DFT results

## AsMoP (Cm)
LAK results
remark: doubtful: it includes the strain energy of another functional's geometry
MoP2–MoAs2 mixing energy (C2/m endmembers as reference): 25.09 meV atom⁻¹

## ordered MoAs1.5P0.5 (Cm)
revPBE results
remark: doubtful: it includes the strain energy of another functional's geometry
MoP2–MoAs2 mixing energy (C2/m endmembers as reference): 1.842 meV atom⁻¹